First-principles data

At the HSE06 level, O-deficient site (V_O) with 2 F added, close to the a-Al2O3/a-InGaZn4O7 interface (d_int = 0.2 Å (in a-InGaZn4O7, from interface #2)) (remark: one site in one model; a lower structure may be missing; not checked against measurements) shows a BE (positive if bound) vs. 2 separate interstitial F 7.0 Å into a-InGaZn4O7, E_F set at the a-InGaZn4O7 VBM of -3.45 eV and a binding energy relative to 2 separated F interstitials 7.0 Å deep in amorphous InGaZn4O7 (positive for binding), with the Fermi level at the a-InGaZn4O7 midgap of 1.50 eV.